AM05 predicts that Pb₂SeTe (R3̄m) (at 1 GPa) (remark: without LO-TO splitting) has a highest optical phonon frequency at Γ of 122 cm⁻¹.
DFT (r2SCAN) predicts that TiTaSiGe (Pmm2) (+2% uniaxial strain along [010]) has a D(E) averaged from about 0.2 eV below to about 0.2 eV above EF of 0.472 states/eV per atom, a ΔE vs. the undeformed cell of 1.578 meV atom⁻¹ and a uniaxial stress (tension positive) of 2.108 GPa.
DFT (r2SCAN) gives Ca₃Mn₂O₈ (R3̄m) a volumetric mass density of 3.677 g/cm3, a nearest-neighbor distance averaged over all atoms of 1.828 Å, a unit-cell edge length a of 5.419 Å, a c-axis length of 19.08 Å and a mean first-shell distance ⟨R⟩ for the Ca site of 2.584 Å.
r2SCAN+D3(BJ) predicts that BiSbSeTe₂ (C2/m) (+1.6% biaxial strain in the (100) plane, other dimensions held) has a nearest-neighbor distance averaged over all atoms of 3.013 Å, a distance from antimony to the closest atom in its first coordination shell of 2.967 Å and a maximum distance from Sb to its first-shell neighbors of 3.088 Å.
DFT (PBEsol) gives VNbO₅ (Pm) (+1.6% biaxial strain in the (001) plane) a V/N of 13 Å^3/atom.
DFT (PBE) gives TaMo (R-3m) a V/N of 17 Å^3/atom.
SevenNet-0 (machine-learned potential) predicts that TiTaCo₆ (P4/mmm) (-1.5% uniaxial strain along [100]) has a V/N of 12 Å^3/atom.
rSCAN gives Mo3Si5C8 (P3m1) (+1.5% biaxial strain in the (0001) plane) a calculated band gap of 0.0 eV.
GLLB-SC predicts that SnGe₄SeTe₄ (Cm) (-2% biaxial strain in the (010) plane) has a calculated minimum vertical band gap of 0.676 eV.
DFT (PBEsol) gives IrNi₃GeSi₃ (Pm) (-1.5% biaxial strain in the (001) plane) a maximum distance from Ge to its first-shell neighbors of 2.716 Å and a strain component in the direction normal to (001) of 1.585 %.
r2SCAN+rVV10 gives RbCuMnN₂ (P4̄m2) a magnetic moment per atom of 0.6 Bohr magnetons per atom.
PET-OMat-S (machine-learned potential) predicts that Sc3V3Tl2C2 (P-4m2) (+0.5% biaxial strain in the (110) plane) has a V/N of 16 Å^3/atom.
SevenNet-0 (machine-learned potential) predicts that MgCdZn2S4 (P3m1) (+1% biaxial strain in the (0001) plane) has a V/N of 23 Å^3/atom.
LAK gives a sheet of Hf₄ZrS₁₀ (+3% uniaxial strain in its plane, at right angles to a shortest lattice vector) a calculated band gap of 1.7 eV.
DFT (PBE) gives GaInAsSb (R3m) a V/N of 30 Å^3/atom.
AM05 gives Hf₃CN₂ (C2/m) (C2/m order with 39% unlike pairs) (remark: doubtful: it includes the strain energy of another functional's geometry) an energy per atom referenced to the C2/m-ordered phase with 44% unlike pairs of 5.822 meV atom⁻¹.